Within r2SCAN+rVV10, C$_{14}$H$_{14}$O$_{6}$ [P-1] is found to have an effective mass of holes at 9° to the b-axis of 1.9 m0 and a hole effective mass at 4 degrees from the crystallographic a direction of 5.8 m0. Y$_{4}$CO$_{2}$N [I4/mmm] was studied in r2SCAN, where its average Bader charge of Y equals 1.86 e, its average Bader charge of C equals -2.31 e, its average Bader charge of O equals -1.55 e and its average Bader charge of N equals -2.02 e. Within r2SCAN, Cr$_{4}$Ir$_{5}$Zn [P4/mmm] is found to have a distance between the nearest chromium and iridium atoms of 2.60 Å and a distance between the nearest iridium and zinc atoms of 2.67 Å. KTaCl$_{6}$ [C2/c] was studied in r2SCAN+rVV10 shifted to the HSE06 gap, where its energy at which direct absorption first reaches 1 per micrometre equals 3.98 eV, its calculated absorption onset relative to the band gap equals 0.12 eV, its energy at which direct absorption first reaches 10 per micrometre equals 4.10 eV, its direct absorption coefficient at 589 nm equals 0.00 per μm and its ideal solar cell efficiency for a 0.5 μm thick absorber with direct absorption only equals 0.0 %.